Computed values

## MnGa2S3Te (P1), neutral Ga-on-Te antisite, 35-atom cell, from the pure elements
MACE-MPA-0 (machine-learned potential) results
E_form: 1.58 eV

## CoLaMg2Ba (P4/mmm), neutral vacant Mg site (VMg), 30-site supercell, all Δμ = 0 relative to the elemental phases
HSE06 hybrid DFT results
remark: doubtful: it includes the strain energy of another functional's geometry
E_form: 1.55 eV

## Cd6HgSe7 (R3m), neutral Hg-on-Cd antisite (site 3 of 6), 42-atom cell, from the pure elements
PBEsol+D3(BJ) results
remark: doubtful: it includes the strain energy of another functional's geometry
E_form: 0.58 eV

## Al3Cu2Sc (P6/mmm), neutral Sc-on-Cu antisite (ScCu), 36-site supercell, all Δμ = 0 relative to the elemental phases
OFR2 results
remark: doubtful: it includes the strain energy of another functional's geometry
E_form: 1.84 eV